compound & symmetry & case & functional & remark & electron effective mass m* [m_0] \\
\hline
lanthanum yttrium indium sulfide (La2YIn3S6) & C2/m & +1.5% (010) biaxial strain & WC & - & 0.83 \\
Ca5 Mg1 S1 Te5 & Cm & - & r²SCAN & doubtful & 0.39 \\